With r2SCAN meta-GGA, we obtain for a Ga atom (bonded to 5 O; 2.54 Å from the defect) at interstitial H (charge -1; as a hydroxyl; nearest metals Ga at 2.5 Å, In at 2.6 Å, Zn at 2.8 Å, Zn at 2.9 Å and In at 3.1 Å) in InGaZnO4 in the amorphous phase (remark: not checked against measurements; a learned potential made the glass; it may ionize in a larger cell; metals trap two of the electrons, and in HSE06 such forms are almost never as stable as charge +1; without the cell's charged background, about 0.2 eV higher per unit of positive charge; with the core hole its sign may differ) an initial-state Ga 1s binding-energy shift (relative to its element's mean in the defect-free film) of 0.23 eV and an initial-state Ga 1s binding-energy shift (relative to the same atom without the defect) of 0.13 eV.